DFT results

We ran r²SCAN+D3(BJ) on CuAsPCl [P3m1] and found that its volume per atom is 18.6 Å³/atom.